First-principles data

Sn2Al3MnSc3 [P-62m, No. 189] by r2SCAN + SOC → magnetocrystalline anisotropy coefficient 0.039 MJ/m³, magnetocrystalline anisotropy (MCA) 0.042 meV per magnetic atom